Calculated properties

| Crystal | Symmetry | Theory | Average electron effective mass [m_e] |
|---|---|---|---|
| CaRb2Br4 | I4/mmm, tetragonal | HSE06 hybrid DFT | 0.39 |